Computed values

r2SCAN+rVV10 predicts that the reaction Sn-O + H2 → Sn-H + H-O of one molecule with one Sn-O bond in amorphous-phase SnO2 (FS of the reaction at a single 2.05 Å bond chosen for low E_TS, 5 O around the attacked Sn and 3 Sn around the leaving O, its other bonds at 102° and 131° to this one) (remark: a learned potential made the glass; other bonds change too; reducing the cations instead may be far more favourable; the attacked bond doesn't fully break) has a q_Bader(attacked Sn) of 2.35 e, a Bader charge on the leaving O atom of -1.31 e, a q_Bader(attacking H of the molecule) of -0.32 e and a Bader charge on the transferred H atom of 0.64 e. r2SCAN+rVV10 predicts that the reaction Sn-O + HF → Sn-F + H-O of one molecule with one Sn-O bond in amorphous-phase ZnSnO3 (at one 2.03 Å bond picked for a low product, with the attacked Sn bonded to 5 O, and the leaving O to 3 Sn at angles of 114° and 144° to the bond, before the molecule comes) (remark: a learned potential made the glass) has a q_Bader(attacked Sn) of 2.46 e and a Bader charge on the leaving O atom of -1.28 e.